Simulation summary

Crystal	Symmetry	System	Method	Mean NN distance [angstrom]	Film thickness measured between the outermost atomic centers [angstrom]	Minimum atomic pair distance r_min [angstrom]
CuInTe2	C2/m	(010) surface, 4.1 Å film	DFT-PBE	2.517	3.640	2.418